Computed values

optB88-vdW//rev-vdW-DF2 run on reaction 4 IrSi(s) + IrH(PF3)4(g) → Ir3Si(s) + 2 IrP2(s) + 3 SiF4(g) + 1/2 H2(g) (remark: this method missed its lab check, putting depositions too far uphill) finished: electronic reaction energy = -8.94 eV, reaction free energy with each gas at 1 bar (200 °C) = -10.36 eV, reaction free energy with each gas at 1 bar (300 °C) = -10.62 eV, reaction free energy with each gas at 1 bar (400 °C) = -10.88 eV